Computed values

[harmonic transition-state theory on optB88-vdW//rev-vdW-DF2] SiH2* dissociation to SiH* + H* at the (111) surface of molybdenum (remark: the same calculation in rev-vdW-DF2 missed its lab check on barriers): log10 k_fwd (s⁻¹) at 200 °C = 12.0, log10 k_fwd (s⁻¹) at 300 °C = 12.2, log10 k_fwd (s⁻¹) at 400 °C = 12.4, log10 of the reverse rate constant in s⁻¹ at 300 °C, per site at unit coverages = 8.9
[harmonic transition-state theory on optB88-vdW//rev-vdW-DF2] the reaction CH2C(C)CH* → CH2CC* + CH* on Ru(0001) precovered with 3.9 CN per nm², 1.02 nm² cell (remark: the same calculation in rev-vdW-DF2 missed its lab check on clean surfaces' barriers): log10 k_fwd (s⁻¹) at 200 °C = 6.5, log10 k_fwd (s⁻¹) at 300 °C = 7.8, log10 k_fwd (s⁻¹) at 400 °C = 8.7